First-principles data

GGA-PBEsol run on Ge2SiN4 [I-42d], Al_Ge defect, substituted fraction x = 1/8 finished: energy of substitution = -1.25 eV
MACE-MPA-0+D3(BJ) (machine-learned potential) run on Zn6S2Se3Te [Pm], P_Se defect (site 3 of 3), substituted fraction x = 1/6 finished: energy of substitution = 1.21 eV
GGA-PBEsol run on GeSi2C2Sn [P3m1], N substituting for C (next to 3 Si and 1 Sn), 1 in 8 finished: energy of substitution = -0.67 eV
SevenNet-l3i5 (machine-learned potential) run on ordered TiSi0.5Ge0.5 [Pmmm], As_Ge defect, substituted fraction x = 1/8 (remark: doubtful: it relaxed to a cell whose proportions differ from the given one's by over 8%) finished: energy of substitution = -0.06 eV
MACE-MPA-0 (machine-learned potential) run on NaSn2 [C2/m], In substituting for Sn (site 2 of 5), 1 in 16 finished: energy of substitution = 0.14 eV
PET-OMat-S+D3(BJ) (machine-learned potential) run on Mo2S2SeTe [P3m1], Bi_S defect (site 2 of 2), substituted fraction x = 1/8 finished: energy of substitution = 1.96 eV
SevenNet-0 (machine-learned potential) run on SrLaGaO4 [I4mm], Pb_Ga defect, substituted fraction x = 1/5 finished: energy of substitution = 3.99 eV
r²SCAN run on hcp Re [P63/mmc], W substituting for Re, 1 in 36 (remark: doubtful: it includes the strain energy of another functional's geometry) finished: energy of substitution = 0.61 eV
PBE+D3(BJ) run on BiSbSe2Te [R3m], As_Te defect, substituted fraction x = 1/7 finished: energy of substitution = 0.81 eV
GGA-PBEsol run on InAl2P3 [P3m1], Sn_Al defect (site 1 of 2), substituted fraction x = 1/8 finished: energy of substitution = 1.73 eV
GGA-PBE run on MnSe [R-3m], Sb_Mn defect, substituted fraction x = 1/14 finished: energy of substitution = 1.61 eV
PET-MAD-S 1.6 (machine-learned potential) run on Ga5As4Sb [Cm], Se substituting for As (site 2 of 4), 1 in 12 finished: energy of substitution = 0.06 eV